Crystal, Symmetry, Functional, Free-carrier plasma frequency [eV], Root mean square (RMS) electron velocity on the Fermi surface [×10⁵ m/s], Resistivity–mean free path product (ρλ) [×10⁻¹⁶ Ω m²], Lowest free-carrier plasma energy [eV], Maximum plasma frequency [eV], ρλ along the most favorable axis [×10⁻¹⁶ Ω m²]
orthorhombic YCo2CP, Cmcm, DFT-r2SCAN, 2.07, 1.93, 24.6, 1.80, 2.33, 19.4